First-principles data

When Nb4Sn4S11ClSe4 [P3m1] is calculated with PBE+D3(BJ) (remark: doubtful), the density of states within about 0.4 eV of the Fermi level is 0.359 states/eV per atom.

We ran DFT-LDA on a C_N center (site 2 of 3) in Ga4Al2N3P3 [Cm, monoclinic] (C doping level: 16.7%) and found that its density of states within about 0.4 eV of the Fermi level is 0.104 states/eV per atom.

We ran GGA-PBEsol on WPtPd [Imm2, orthorhombic] (with -1.2% equibiaxial strain parallel to (001) in the ordered crystal's frame) and found that its density of states within about 0.4 eV of the Fermi level is 0.518 states/eV per atom.

When the (10-10) facet of cobalt aluminide (CoAl) [P6_3/mmc, hexagonal] (thickness t = 4.6 Å) is calculated with GGA-PBE (remark: doubtful: the cells may differ in a second way, such as a distortion that only some of them made, so their differences needn't come from the stated change), the density of states within about 0.4 eV of the Fermi level is 0.936 states/eV per atom, the spin polarisation near the Fermi level is -22.23 % and the largest spin moment on one atom is 0.580 μB.

When a W_Zr center in C14 ZrOs2 (1 in every 12 substituted) is calculated with rev-vdW-DF2, the density of states within about 0.4 eV of the Fermi level is 0.881 states/eV per atom.

When a neutral Rb vacancy (site 1 of 8) in Rb [P1] (24-atom cell) is calculated with GGA-PBE, the density of states within about 0.4 eV of the Fermi level is 0.902 states/eV per atom.

We ran r²SCAN on palladium silicide (Pd2Si) [Pnma, orthorhombic] and found that its density of states within about 0.4 eV of the Fermi level is 0.186 states/eV per atom.

When AuGaO2 [P6_3/mmc, hexagonal] is calculated with PW91 (remark: doubtful), the density of states within about 0.4 eV of the Fermi level is 0.061 states/eV per atom.

When Ag9In2Sn [P-3m1, trigonal] is calculated with GGA-PBEsol, the density of states within about 0.4 eV of the Fermi level is 0.291 states/eV per atom.

When In substituting for Mg in MgCu4Sn [F-43m] (1 in 4) is calculated with r²SCAN, the density of states within about 0.4 eV of the Fermi level is 0.161 states/eV per atom.

We ran r²SCAN on Ta4GeC3 [P-43m, cubic] and found that its density of states within about 0.4 eV of the Fermi level is 0.390 states/eV per atom.

We ran GGA-PBEsol on a v_P^{0} center in MoNiP2 [P-3m1, trigonal] ((0001) biaxial strain ε = +0.8% (indexed on the ordered crystal's axes), 36 atoms per cell) and found that its density of states within about 0.4 eV of the Fermi level is 0.391 states/eV per atom.

When Mn substituting for Ti in Heusler TiRu2Al [Fm-3m] (1 in 8) is calculated with GGA-PBEsol (remark: doubtful), the density of states within about 0.4 eV of the Fermi level is 0.683 states/eV per atom and the spin polarisation near the Fermi level is 1.30 %.

We ran WC on Ti2RuAl3 [I-4m2, tetragonal] and found that its density of states within about 0.4 eV of the Fermi level is 0.540 states/eV per atom.

When N substituting for O in RuO2 [P42/mnm] (1 in 16) is calculated with GGA-PBEsol (remark: doubtful: the average over energy may be far from the value at the Fermi level itself, and can even change the other way), the density of states within about 0.4 eV of the Fermi level is 0.639 states/eV per atom.

We ran GGA-PBE on InGa2SbAs2 [P3m1, trigonal] (remark: doubtful) and found that its density of states within about 0.4 eV of the Fermi level is 0.037 states/eV per atom.

When magnesium diboride (MgB2) [Cmmm, orthorhombic] is calculated with DFT-LDA, the density of states within about 0.4 eV of the Fermi level is 0.224 states/eV per atom.

We ran GGA-PBE on Sn4Bi2Se7 [C2/m, monoclinic] (remark: doubtful: the average over energy may be far from the value at the Fermi level itself, and can even change the other way) and found that its density of states within about 0.4 eV of the Fermi level is 0.156 states/eV per atom.

When a Sb_Se center (site 2 of 4) in Ta2MoWSe8 [Imm2, orthorhombic] (Sb doping level: 12.5%) is calculated with PBE+D3(BJ), the density of states within about 0.4 eV of the Fermi level is 0.347 states/eV per atom.

We ran GGA-PBE on Nb2MoCN2 [P-6m2, hexagonal] and found that its density of states within about 0.4 eV of the Fermi level is 0.309 states/eV per atom.

We ran rev-vdW-DF2 on a Ga_Pt center (site 2 of 3) in Pt3TeSe5 [P3m1, trigonal] (1 in every 12 substituted) and found that its density of states within about 0.4 eV of the Fermi level is 0.270 states/eV per atom.

When a Rh_Y^{0} center in B2 YRh (32-atom host supercell) is calculated with GGA-PBEsol, the density of states within about 0.4 eV of the Fermi level is 0.521 states/eV per atom.

We ran GGA-PBE on AgCuIn4 [I422, tetragonal] and found that its density of states within about 0.4 eV of the Fermi level is 0.403 states/eV per atom.

We ran r²SCAN on a Pd_Ni center (next to 4 Al and 10 Ni) in Ni3Al2 [P4/mmm, tetragonal] (1 in every 24 substituted) and found that its density of states within about 0.4 eV of the Fermi level is 0.593 states/eV per atom, its spin polarisation near the Fermi level is -18.97 % and its largest spin moment on one atom is 0.490 μB.

We ran DFT-LDA on Pb substituting for Al (site 1 of 5) in WMoAl10 [P312] (3.33% Pb) and found that its density of states within about 0.4 eV of the Fermi level is 0.215 states/eV per atom.

When Mo [Im-3m] is calculated with GGA-PBEsol, the density of states within about 0.4 eV of the Fermi level is 0.682 states/eV per atom.

We ran PBE+D3(BJ) on Te substituting for Bi in In2SbBi [P4mm] (1 in 8) (remark: doubtful) and found that its density of states within about 0.4 eV of the Fermi level is 0.297 states/eV per atom.

We ran GGA-PBEsol on an As_Si center (site 5 of 7) in Ta2W2GeSi7 [Cm, monoclinic] (As doping level: 3.57%) and found that its density of states within about 0.4 eV of the Fermi level is 0.240 states/eV per atom.

When F substituting for N in Ti2NBr [P-6m2] (under -1% of biaxial strain in the (0001) plane (on the ordered crystal's own axes), 1 in 9) is calculated with r²SCAN, the density of states within about 0.4 eV of the Fermi level is 0.535 states/eV per atom.

When a v_Pd^{0} center (site 1 of 2) in NbMoPd2Si2 [Pmn2_1, orthorhombic] (24-atom host supercell) is calculated with GGA-PBE, the density of states within about 0.4 eV of the Fermi level is 0.541 states/eV per atom.

We ran GGA-PBE on a Ge_Si center (next to 4 Si and 4 Ti) in C49 titanium disilicide (Ge doping level: 25%) and found that its density of states within about 0.4 eV of the Fermi level is 0.320 states/eV per atom.

When a Sn_P center (4-fold site) in a sheet of PTaC2 (1 in every 8 substituted) is calculated with optB88-vdW, the density of states within about 0.4 eV of the Fermi level is 0.265 states/eV per atom.